Computed values

Calculations on Si_i in Si (silicon) (charge -1, spin 1/2, about C2v symmetry, nucleus: Si with 4 Si at 2.35 to 2.37 Å, 2.95 Å from the atom with the most spin, mean of 4 alike) with HSE06 (remark: probably depends on the cell's size; sensitive to the k-mesh; the isotropic part lacks core polarization) yield an isotropic ²⁹Si hyperfine coupling a of -94.2 MHz and an axial ²⁹Si hyperfine coupling b (A∥ = a + 2b) of -2.31 MHz.